DFT results

Within r²SCAN+U, orthorhombic MgTi3O4 (#62) is found to have a magnetic moment per atom of 0.00 μB per atom.

Within r2SCAN, tetragonal FeIr (#141) is found to have a spin-spiral energy gain over the lowest collinear state of 0.0 meV per magnetic atom, a twist rate of the spin spiral of 0 ° per nm, a deviation from collinearity of the nearest mutually rotated spins in the spin spiral of 0.00 degrees and a fraction of the spin-twist energy cost canceled by competing exchange interactions of 5 %.

orthorhombic TaVGe2 (#71) was studied in r2SCAN, where its maximum on-site magnetic moment equals 0.85 μB, its magnetic polarization J equals 0.00 T, its spin polarization ratio at the Fermi energy (absolute value) equals 0.00 % and its energy advantage of parallel spin alignment over the best alternative arrangement equals -26 meV per magnetic atom.

MgAl3GeN5 (P21) was studied in r2SCAN, where its atomic volume equals 10.9 Å³/atom.

Within r2SCAN, ZrRuO4 (Pca21) is found to have an atomic volume of 11.1 Å³/atom.

Within HSE06, tetragonal Na2MgF4 (#139) is found to have a calculated smallest direct gap of 8.40 eV.

tetragonal HfWRu (#107) was studied in r2SCAN, where its crystallographic density Dx equals 15.40 g/cm^3, its cohesion energy equals 7.01 eV atom⁻¹ and its electronic DOS g(EF) equals 0.816 per eV per atom.

Within r2SCAN, orthorhombic BiGeS4 (#18) is found to have a calculated smallest direct gap of 2.10 eV.

tetragonal LaZrO2 (#115) was studied in r2SCAN (remark: the magnetic order is undecided), where its magnetic moment per atom equals 0.07 μB per atom.

In experiments on Te (P3121), the band gap is 0.33 eV (0 K, direct). Te (R32) (no spin) was studied in r²SCAN+rVV10, where its calculated smallest direct gap equals 0.79 eV.

Within r²SCAN+rVV10, cubic K8LiV4Mn3H24 (#221) is found to have an atomic volume of 11.9 Å³/atom.

Within r²SCAN+rVV10, Th3CdAs2 (Cmcm) is found to have a magnetic moment per atom of 0.00 μB per atom.

Within r2SCAN, K2PtAs2 (Cmcm) is found to have a modulus of rigidity of 12 GPa and a modulus of elasticity of 31 GPa.

Within r2SCAN, tetragonal FeNiAs (#129) is found to have a ΔEf of -0.13 eV atom⁻¹.

cubic Rb4MgCr3Cl12 (#204) was studied in r²SCAN+rVV10, where its maximum on-site magnetic moment equals 3.45 μB, its magnetic polarization J equals 0.29 T and its energy advantage of parallel spin alignment over the best alternative arrangement equals 38.8 meV per magnetic atom.

monoclinic Zn11CoMo12O48 (#5) was studied in r²SCAN+U, where its calculated bandgap energy equals 3.50 eV.

rhombohedral La3NiO4 (#166) was studied in r2SCAN, where its magnetic moment per atom equals 0.00 μB per atom.

Within r2SCAN, the (001) face of monoclinic Li4Mn3Ga2Te9 (#5) is found to have a surface energy of 0.25 J m-2.

Within r²SCAN+DMFT at 600 K, paramagnetic, Ba2CrS4 (Pnma) (double counting: following, bands: r2scan, kelvin: 600) is found to have a largest long-lived local moment along one axis in paramagnetic DMFT of 1.94 μB.

tetragonal Fe3Ni2CuSi12 (#123) was studied in r2SCAN, where its bulk modulus K equals 177 GPa.

Within r2SCAN, the (001) face of tetragonal FeThN2 (#123) is found to have a surface energy of 1.83 J m-2.

The (112) surface of MgMn2B4 (Immm) was studied in r2SCAN, where its surface energy equals 2.01 J m-2.

Within PBEsol+DMFT at 600 K with a fixed double counting, tetragonal Ba3Fe4Zn2As4P2 (#139) (double counting: fixed, kelvin: 600) is found to have a magnetic-ion share of the DMFT DOS at the gap edge where that share is smaller (0 if gapless or if a wide band sets the gap) of 0.00 %.

The (10-14) face of rhombohedral Li3In3Bi2 (#166) was studied in r2SCAN, where its work function Φ equals 3.90 eV.

Within r²SCAN+U, monoclinic Li7Mn20O40 (#8) is found to have a crystallographic density Dx of 4.28 g/cm^3 and an energy above the lowest-energy combination of other phases of 30 meV per atom.

triclinic Zn4PF5 (#1) was studied in r²SCAN+rVV10, where its ΔEf equals -1.98 eV atom⁻¹.

monoclinic CuZr2O5 (#14) was studied in r2SCAN, where its ΔEf equals -2.96 eV atom⁻¹.

Within r2SCAN, tetragonal YZn2MoO6 (#142) (remark: the magnetic order is undecided) is found to have a magnetic moment per atom of 0.00 μB per atom.

Within r2SCAN, NiNb2N4 (C2/m) is found to have a crystallographic density Dx of 5.45 g/cm^3, an energy above the lowest-energy combination of other phases of 144 meV per atom and a cohesion energy of 5.91 eV atom⁻¹.

triclinic Sr3LaScN4 (#2) was studied in r2SCAN, where its ΔEf equals -1.16 eV atom⁻¹.

Within r2SCAN, trigonal CaIn3Ge4 (#156) is found to have a crystallographic density Dx of 5.60 g/cm^3, an energy above the lowest-energy combination of other phases of 44 meV per atom, a cohesion energy of 3.29 eV atom⁻¹ and an electronic DOS g(EF) of 0.21 per eV per atom.

Within r²SCAN+rVV10, Te2S (P21) is found to have a magnetic moment per atom of 0.00 μB per atom.